First-principles data

At the r2SCAN meta-GGA level, Ni6RhPt5 (Immm) shows a Ni spin moment magnitude (with SOC) of 0.93 Bohr magnetons, a Rh spin moment magnitude (with SOC) of 0.90 Bohr magnetons, a Pt spin moment magnitude (with SOC) of 0.37 Bohr magnetons and a total spin magnetic moment with spin-orbit coupling of 7.83 μB per formula unit.